Simulation summary

Compound, Symmetry, Functional, Volume [Å³/atom]
TaRuSb, F-43m, DFT-PBE, 20